Relaxed structures from a DFT study of Ti on Au's site at the 1/2⟨110⟩ 60° dislocation in Au (Fm-3m)

They can include metastable forms and reference structures, such as a clean host or a free molecule. Learned potentials proposed many of the starting structures, and made any amorphous part.

The defect in the dipole's cell (Au629Ti), relaxed in PBEsol with the first 429 atoms held:
630
Lattice="43.9403 0 -0.7218 1.2405 28.2963 0.7132 0 0 8.6613" pbc="T T T"
Au 30.898 0.944 -0.379
Au 25.762 1.048 -0.359
Au 20.598 1.246 -0.286
Au 27.482 3.318 -0.309
Au 32.586 3.256 -0.284
Au 22.343 3.484 -0.265
Au 37.706 3.279 -0.156
Au 29.203 5.614 -0.243
Au 34.266 5.583 -0.192
Au 24.117 5.735 -0.234
Au 30.933 7.942 -0.177
Au 25.957 8.037 -0.189
Au 40.888 8.031 -0.162
Au 39.33 5.637 -0.109
Au 35.922 7.942 -0.146
Au 32.637 10.303 -0.128
Au 27.719 10.375 -0.126
Au 29.42 12.727 -0.066
Au 42.842 3.41 -0.025
Au 24.541 12.894 -0.036
Au 26.217 15.231 0.034
Au 21.354 15.452 0.074
Au 27.898 17.572 0.098
Au 23.052 17.79 0.144
Au 24.841 20.127 0.2
Au 19.93 20.302 0.224
Au 26.924 22.434 0.218
Au 3.418 10.666 0.269
Au 21.758 22.606 0.272
Au 23.527 24.86 0.304
Au 25.272 27.098 0.326
Au 1.867 8.208 0.388
Au 20.11 27.293 0.397
Au 0.494 5.775 0.713
Au 2.457 1.239 0.805
Au 4.097 3.591 0.917
Au 28.332 0.979 1.065
Au 23.183 1.144 1.118
Au 7.662 1.351 1.085
Au 30.035 3.273 1.136
Au 18.012 1.334 1.193
Au 12.848 1.4 1.218
Au 35.143 3.259 1.212
Au 24.919 3.391 1.15
Au 19.751 3.582 1.217
Au 31.735 5.588 1.218
Au 26.666 5.664 1.198
Au 21.545 5.822 1.233
Au 5.761 5.899 1.224
Au 43.357 8.107 1.224
Au 9.334 3.659 1.262
Au 14.542 3.7 1.284
Au 36.798 5.597 1.295
Au 16.305 5.97 1.303
Au 33.429 7.931 1.283
Au 28.44 7.978 1.257
Au 38.409 7.977 1.301
Au 23.492 8.119 1.263
Au 18.646 8.322 1.307
Au 30.175 10.324 1.317
Au 25.274 10.454 1.323
Au 40.27 3.332 1.357
Au 41.872 5.698 1.374
Au 11.007 5.981 1.366
Au 9.122 8.33 1.445
Au 13.89 8.419 1.369
Au 20.42 10.669 1.357
Au 15.572 10.831 1.417
Au 26.977 12.796 1.392
Au 22.11 13.006 1.426
Au 10.721 10.801 1.496
Au 12.356 13.234 1.533
Au 17.24 13.196 1.471
Au 28.654 15.142 1.455
Au 23.786 15.341 1.499
Au 18.917 15.545 1.533
Au 5.866 10.718 1.619
Au 7.485 13.149 1.627
Au 9.132 15.587 1.625
Au 14.023 15.634 1.564
Au 25.477 17.678 1.568
Au 20.619 17.889 1.6
Au 10.79 18.008 1.618
Au 15.715 18.008 1.606
Au 27.253 20.022 1.619
Au 7.477 20.34 1.625
Au 12.456 20.394 1.639
Au 9.081 22.722 1.625
Au 7.237 27.334 1.633
Au 4.296 8.295 1.67
Au 22.399 20.224 1.661
Au 17.445 20.357 1.665
Au 24.326 22.521 1.693
Au 14.144 22.739 1.703
Au 19.211 22.674 1.725
Au 26.117 24.762 1.71
Au 10.732 25.063 1.705
Au 27.858 27.006 1.732
Au 20.953 24.951 1.775
Au 15.841 25.058 1.786
Au 22.688 27.201 1.808
Au 12.407 27.382 1.825
Au 17.54 27.356 1.858
Au 1.488 3.501 2.22
Au 3.093 5.848 2.314
Au 5.052 1.319 2.366
Au 30.898 0.944 2.508
Au 25.762 1.048 2.528
Au 20.598 1.246 2.601
Au 10.262 1.38 2.627
Au 27.482 3.318 2.578
Au 32.586 3.256 2.603
Au 22.343 3.484 2.622
Au 6.723 3.623 2.591
Au 29.203 5.614 2.644
Au 15.429 1.388 2.66
Au 37.706 3.279 2.731
Au 11.938 3.695 2.737
Au 17.148 3.66 2.698
Au 34.266 5.583 2.695
Au 24.117 5.735 2.653
Au 18.942 5.908 2.709
Au 30.933 7.942 2.711
Au 35.922 7.942 2.741
Au 25.957 8.037 2.698
Au 40.888 8.031 2.725
Au 21.054 8.219 2.725
Au 39.33 5.637 2.779
Au 8.383 5.939 2.796
Au 13.651 5.997 2.784
Au 11.514 8.386 2.846
Au 16.263 8.397 2.781
Au 32.637 10.303 2.759
Au 27.719 10.375 2.761
Au 22.843 10.556 2.78
Au 17.998 10.77 2.828
Au 29.42 12.727 2.821
Au 42.842 3.41 2.863
Au 13.146 10.839 2.897
Au 24.541 12.894 2.851
Au 19.678 13.114 2.891
Au 14.798 13.238 2.943
Au 26.217 15.231 2.922
Au 6.713 8.3 2.967
Au 8.297 10.752 2.992
Au 9.92 13.196 3.019
Au 21.354 15.452 2.961
Au 11.576 15.624 3.033
Au 16.472 15.608 2.99
Au 27.898 17.572 2.985
Au 23.052 17.79 3.031
Au 18.173 17.963 3.049
Au 6.548 22.679 3.028
Au 4.653 27.264 2.984
Au 5.044 13.1 3.134
Au 6.69 15.538 3.118
Au 8.333 17.971 3.086
Au 13.252 18.023 3.052
Au 24.841 20.127 3.087
Au 19.93 20.302 3.111
Au 9.963 20.378 3.069
Au 14.952 20.387 3.098
Au 26.924 22.434 3.105
Au 11.613 22.74 3.112
Au 8.168 25.039 3.072
Au 3.418 10.666 3.156
Au 21.758 22.606 3.159
Au 16.676 22.719 3.165
Au 23.527 24.86 3.191
Au 18.393 25.019 3.232
Au 13.289 25.069 3.204
Au 25.272 27.098 3.213
Au 9.827 27.364 3.191
Au 1.867 8.208 3.275
Au 20.11 27.293 3.284
Au 14.975 27.384 3.3
Au 0.494 5.775 3.6
Au 2.457 1.239 3.692
Au 4.097 3.591 3.804
Au 28.332 0.979 3.952
Au 23.183 1.144 4.005
Au 7.662 1.351 3.972
Au 30.035 3.273 4.023
Au 24.919 3.391 4.037
Au 18.012 1.334 4.08
Au 12.848 1.4 4.105
Au 35.143 3.259 4.099
Au 19.751 3.582 4.104
Au 9.334 3.659 4.149
Au 31.735 5.588 4.105
Au 26.666 5.664 4.085
Au 21.545 5.822 4.12
Au 5.761 5.899 4.111
Au 28.44 7.978 4.144
Au 43.357 8.107 4.111
Au 40.27 3.332 4.244
Au 14.542 3.7 4.171
Au 36.798 5.597 4.182
Au 16.305 5.97 4.191
Au 33.429 7.931 4.17
Au 38.409 7.977 4.188
Au 23.492 8.119 4.15
Au 18.646 8.322 4.194
Au 30.175 10.324 4.204
Au 25.274 10.454 4.21
Au 20.42 10.669 4.245
Au 41.872 5.698 4.261
Au 11.007 5.981 4.253
Au 9.122 8.33 4.332
Au 13.89 8.419 4.257
Au 15.572 10.831 4.304
Au 26.977 12.796 4.279
Au 22.11 13.006 4.313
Au 28.654 15.142 4.342
Au 10.721 10.801 4.383
Au 12.356 13.234 4.42
Au 17.24 13.196 4.358
Au 23.786 15.341 4.386
Au 18.917 15.545 4.42
Au 5.866 10.718 4.506
Au 7.485 13.149 4.514
Au 9.132 15.587 4.512
Au 14.023 15.634 4.451
Au 25.477 17.678 4.455
Au 20.619 17.889 4.487
Au 10.79 18.008 4.505
Au 15.715 18.008 4.493
Au 27.253 20.022 4.506
Au 22.399 20.224 4.548
Au 7.477 20.34 4.512
Au 12.456 20.394 4.526
Au 9.081 22.722 4.512
Au 7.237 27.334 4.52
Au 4.296 8.295 4.557
Au 17.445 20.357 4.552
Au 24.326 22.521 4.58
Au 14.144 22.739 4.59
Au 19.211 22.674 4.612
Au 26.117 24.762 4.597
Au 10.732 25.063 4.592
Au 27.858 27.006 4.62
Au 20.953 24.951 4.662
Au 15.841 25.058 4.673
Au 22.688 27.201 4.695
Au 12.407 27.382 4.712
Au 17.54 27.356 4.746
Au 1.488 3.501 5.107
Au 3.093 5.848 5.201
Au 5.052 1.319 5.253
Au 30.898 0.944 5.395
Au 25.762 1.048 5.415
Au 20.598 1.246 5.488
Au 10.262 1.38 5.514
Au 15.429 1.388 5.547
Au 27.482 3.318 5.465
Au 32.586 3.256 5.49
Au 22.343 3.484 5.51
Au 6.723 3.623 5.478
Au 29.203 5.614 5.531
Au 24.117 5.735 5.54
Au 37.706 3.279 5.618
Au 11.938 3.695 5.624
Au 17.148 3.66 5.586
Au 34.266 5.583 5.582
Au 18.942 5.908 5.596
Au 30.933 7.942 5.598
Au 35.922 7.942 5.628
Au 25.957 8.037 5.586
Au 40.888 8.031 5.612
Au 21.054 8.219 5.612
Au 32.637 10.303 5.647
Au 27.719 10.375 5.648
Au 39.33 5.637 5.666
Au 8.383 5.94 5.683
Au 13.651 5.997 5.671
Au 11.514 8.386 5.733
Au 16.263 8.397 5.668
Au 22.843 10.556 5.667
Au 17.998 10.77 5.715
Au 29.42 12.727 5.709
Au 24.541 12.894 5.738
Au 42.842 3.41 5.75
Au 13.145 10.839 5.784
Au 19.678 13.114 5.778
Au 14.798 13.238 5.83
Au 26.217 15.231 5.809
Au 21.354 15.452 5.848
Au 6.713 8.3 5.855
Au 8.297 10.752 5.879
Au 9.92 13.196 5.906
Au 11.576 15.624 5.92
Au 16.472 15.608 5.877
Au 27.898 17.572 5.872
Au 23.052 17.79 5.918
Au 13.252 18.023 5.939
Au 18.173 17.963 5.936
Au 6.548 22.679 5.916
Au 4.653 27.264 5.871
Au 3.418 10.666 6.043
Au 5.044 13.1 6.021
Au 6.69 15.538 6.005
Au 8.333 17.971 5.973
Au 24.841 20.127 5.974
Au 19.93 20.302 5.998
Au 9.963 20.378 5.956
Au 14.952 20.387 5.985
Au 26.924 22.434 5.992
Au 21.758 22.606 6.046
Au 11.613 22.74 5.999
Au 8.168 25.039 5.959
Au 16.676 22.719 6.052
Au 23.527 24.86 6.078
Au 18.393 25.019 6.119
Au 13.289 25.069 6.091
Au 25.272 27.098 6.1
Au 9.827 27.364 6.078
Au 1.867 8.208 6.162
Au 20.11 27.293 6.171
Au 14.975 27.384 6.187
Au 0.494 5.775 6.487
Au 2.457 1.239 6.579
Au 4.097 3.591 6.692
Au 28.332 0.979 6.839
Au 23.183 1.144 6.893
Au 7.662 1.351 6.859
Au 30.035 3.273 6.91
Au 24.919 3.391 6.925
Au 18.012 1.334 6.968
Au 12.848 1.4 6.992
Au 35.143 3.259 6.987
Au 19.751 3.582 6.991
Au 9.334 3.659 7.037
Au 31.735 5.588 6.992
Au 26.666 5.664 6.973
Au 21.545 5.822 7.007
Au 5.761 5.899 6.998
Au 28.44 7.978 7.031
Au 23.492 8.119 7.038
Au 43.357 8.107 6.999
Au 40.27 3.332 7.131
Au 14.542 3.7 7.058
Au 36.798 5.597 7.069
Au 41.872 5.698 7.149
Au 11.007 5.981 7.14
Au 16.305 5.97 7.078
Au 33.429 7.931 7.057
Au 38.409 7.977 7.075
Au 18.646 8.322 7.081
Au 13.89 8.419 7.144
Au 30.175 10.324 7.091
Au 25.274 10.454 7.098
Au 20.42 10.669 7.131
Au 9.122 8.33 7.219
Au 15.572 10.831 7.191
Au 26.977 12.796 7.167
Au 22.11 13.006 7.2
Au 17.24 13.196 7.245
Au 28.654 15.142 7.23
Au 10.721 10.801 7.27
Au 12.356 13.234 7.307
Au 23.786 15.341 7.274
Au 18.917 15.545 7.307
Au 14.023 15.634 7.338
Au 25.477 17.678 7.343
Au 4.296 8.295 7.444
Au 5.866 10.718 7.393
Au 7.485 13.149 7.402
Au 9.132 15.587 7.399
Au 20.619 17.889 7.374
Au 10.79 18.008 7.392
Au 15.715 18.008 7.38
Au 27.253 20.022 7.394
Au 22.399 20.224 7.435
Au 7.477 20.34 7.399
Au 12.456 20.394 7.413
Au 17.445 20.357 7.439
Au 9.081 22.722 7.399
Au 7.237 27.334 7.407
Au 24.326 22.521 7.468
Au 14.144 22.739 7.477
Au 19.211 22.674 7.499
Au 26.117 24.762 7.485
Au 20.953 24.951 7.549
Au 10.732 25.063 7.479
Au 27.858 27.006 7.507
Au 15.841 25.058 7.56
Au 22.688 27.201 7.582
Au 12.407 27.382 7.599
Au 17.54 27.356 7.633
Au 1.488 3.502 7.994
Au 5.052 1.319 8.14
Au 3.093 5.848 8.088
Au 10.262 1.38 8.401
Au 15.429 1.388 8.434
Au 6.723 3.623 8.365
Au 11.938 3.695 8.511
Au 17.148 3.66 8.472
Au 18.942 5.908 8.483
Au 21.054 8.219 8.499
Au 8.383 5.939 8.569
Au 13.651 5.997 8.558
Au 11.514 8.386 8.62
Au 16.263 8.397 8.555
Au 22.843 10.556 8.554
Au 17.998 10.77 8.602
Au 6.713 8.3 8.741
Au 13.146 10.839 8.671
Au 19.678 13.114 8.665
Au 14.798 13.238 8.717
Au 8.297 10.752 8.766
Au 9.92 13.196 8.793
Au 11.576 15.624 8.807
Au 16.472 15.608 8.764
Au 13.252 18.023 8.826
Au 18.173 17.963 8.823
Au 9.963 20.378 8.843
Au 6.548 22.679 8.802
Au 8.168 25.039 8.846
Au 4.653 27.264 8.757
Au 5.044 13.1 8.908
Au 6.69 15.538 8.892
Au 8.333 17.971 8.86
Au 14.952 20.387 8.872
Au 11.613 22.74 8.886
Au 16.676 22.719 8.939
Au 18.393 25.019 9.006
Au 13.289 25.069 8.977
Au 9.827 27.364 8.965
Au 14.975 27.384 9.074
Au 36.047 0.956 -0.282
Au 42.461 10.472 -0.264
Au 44.092 12.923 -0.321
Au 37.559 10.349 -0.158
Au 39.203 12.784 -0.186
Au 40.844 15.228 -0.2
Au 42.482 17.642 -0.22
Au 41.216 1.045 -0.06
Au 34.316 12.694 -0.105
Au 35.977 15.125 -0.09
Au 37.61 17.609 -0.063
Ti 39.193 20.017 -0.051
Au 31.096 15.091 -0.016
Au 32.748 17.483 0.029
Au 29.646 19.94 0.143
Au 34.401 19.928 0.07
Au 32.202 22.33 0.139
Au 37.526 22.344 0.092
Au 33.931 24.626 0.175
Au 28.718 24.68 0.227
Au 39.136 24.701 0.282
Au 30.441 26.946 0.262
Au 35.609 26.942 0.275
Au 1.796 15.39 0.369
Au 40.825 26.981 0.57
Au 42.818 22.459 0.679
Au 44.383 24.812 0.721
Au 33.466 0.942 1.087
Au 40.011 10.401 1.245
Au 41.645 12.844 1.197
Au 43.291 15.286 1.172
Au 38.638 0.977 1.29
Au 35.102 10.313 1.308
Au 36.763 12.734 1.303
Au 38.411 15.183 1.3
Au 40.014 17.646 1.302
Au 41.563 20.025 1.257
Au 31.87 12.694 1.362
Au 33.539 15.088 1.394
Au 35.175 17.515 1.428
Au 36.816 19.981 1.442
Au 43.803 1.14 1.452
Au 30.321 17.502 1.509
Au 34.854 22.335 1.542
Au 2.063 27.171 1.475
Au 32.023 19.905 1.552
Au 29.551 22.366 1.621
Au 40.06 22.388 1.567
Au 4.01 22.616 1.556
Au 31.324 24.631 1.636
Au 36.525 24.659 1.627
Au 5.605 24.983 1.561
Au 4.243 15.476 1.737
Au 5.878 17.916 1.687
Au 2.526 20.204 1.716
Au 33.024 26.925 1.696
Au 0.97 10.565 1.812
Au 2.597 13.028 1.766
Au 0.98 17.747 1.849
Au 38.203 26.968 1.814
Au 41.765 24.693 2.039
Au 43.409 27.068 2.127
Au 36.046 0.958 2.604
Au 42.462 10.467 2.621
Au 44.092 12.924 2.567
Au 44.021 20.102 2.557
Au 37.559 10.348 2.73
Au 39.203 12.785 2.7
Au 40.846 15.221 2.687
Au 42.465 17.652 2.667
Au 41.217 1.045 2.826
Au 34.318 12.696 2.781
Au 35.977 15.121 2.795
Au 37.592 17.563 2.833
Au 39.189 20.021 2.808
Au 31.095 15.092 2.871
Au 32.748 17.483 2.914
Au 29.639 19.939 3.026
Au 34.396 19.926 2.958
Au 32.196 22.329 3.025
Au 37.457 22.38 2.986
Au 1.458 22.535 2.959
Au 3.033 24.905 2.951
Au 5 20.282 3.092
Au 33.925 24.624 3.06
Au 28.719 24.679 3.115
Au 30.442 26.946 3.149
Au 3.428 17.844 3.2
Au 39.132 24.695 3.171
Au 35.603 26.945 3.164
Au 1.796 15.388 3.257
Au 40.82 26.981 3.454
Au 42.81 22.455 3.555
Au 44.386 24.811 3.606
Au 33.464 0.945 3.975
Au 40.011 10.4 4.132
Au 41.648 12.831 4.085
Au 43.289 15.288 4.057
Au 38.638 0.974 4.178
Au 35.1 10.313 4.195
Au 31.869 12.693 4.249
Au 36.762 12.733 4.191
Au 38.412 15.17 4.191
Au 40.024 17.606 4.206
Au 41.58 20.021 4.169
Au 43.802 1.14 4.339
Au 33.539 15.086 4.281
Au 35.169 17.514 4.318
Au 30.324 17.503 4.397
Au 32.006 19.904 4.437
Au 36.789 19.983 4.352
Au 34.834 22.333 4.431
Au 4.008 22.617 4.444
Au 5.605 24.983 4.449
Au 2.063 27.173 4.362
Au 29.55 22.362 4.51
Au 40.09 22.421 4.48
Au 31.323 24.629 4.524
Au 36.523 24.663 4.515
Au 4.244 15.476 4.625
Au 5.88 17.917 4.574
Au 2.544 20.205 4.603
Au 33.024 26.924 4.585
Au 0.97 10.564 4.7
Au 2.598 13.026 4.652
Au 0.972 17.75 4.732
Au 38.2 26.972 4.699
Au 41.772 24.701 4.923
Au 43.408 27.068 5.014
Au 44.018 20.104 5.434
Au 36.046 0.958 5.494
Au 42.463 10.464 5.513
Au 44.092 12.925 5.453
Au 37.558 10.348 5.617
Au 39.203 12.782 5.589
Au 40.846 15.222 5.577
Au 42.465 17.65 5.56
Au 41.216 1.044 5.714
Au 34.318 12.697 5.669
Au 35.976 15.124 5.685
Au 37.595 17.567 5.704
Au 31.096 15.092 5.758
Au 32.749 17.485 5.805
Au 34.393 19.927 5.839
Au 39.173 20.049 5.774
Au 1.453 22.536 5.846
Au 3.031 24.904 5.839
Au 29.64 19.939 5.922
Au 32.204 22.329 5.912
Au 37.451 22.392 5.853
Au 33.929 24.625 5.948
Au 5.003 20.282 5.986
Au 28.719 24.679 6.002
Au 30.442 26.945 6.036
Au 35.606 26.94 6.049
Au 1.796 15.39 6.142
Au 3.424 17.846 6.084
Au 39.137 24.692 6.06
Au 40.819 26.978 6.344
Au 42.798 22.454 6.44
Au 44.383 24.807 6.494
Au 33.467 0.94 6.86
Au 43.291 15.286 6.944
Au 40.011 10.399 7.019
Au 41.645 12.842 6.97
Au 38.639 0.975 7.064
Au 35.102 10.313 7.082
Au 31.87 12.695 7.135
Au 36.762 12.735 7.079
Au 38.41 15.18 7.08
Au 40.01 17.644 7.11
Au 41.57 20.023 7.077
Au 43.805 1.141 7.226
Au 33.54 15.089 7.169
Au 35.178 17.519 7.207
Au 2.061 27.171 7.249
Au 30.322 17.502 7.284
Au 32.024 19.906 7.324
Au 36.81 19.997 7.26
Au 34.851 22.337 7.325
Au 4.011 22.616 7.331
Au 5.605 24.984 7.336
Au 29.555 22.366 7.397
Au 40.072 22.374 7.386
Au 31.326 24.631 7.412
Au 36.53 24.653 7.414
Au 2.597 13.028 7.539
Au 4.243 15.477 7.511
Au 5.877 17.916 7.461
Au 2.524 20.206 7.488
Au 33.023 26.925 7.471
Au 0.971 10.566 7.586
Au 0.978 17.749 7.617
Au 38.202 26.968 7.584
Au 41.771 24.696 7.809
Au 43.413 27.07 7.901
Au 44.017 20.105 8.327
Au 1.454 22.539 8.73
Au 3.033 24.905 8.725
Au 4.994 20.281 8.868
Au 3.425 17.845 8.973
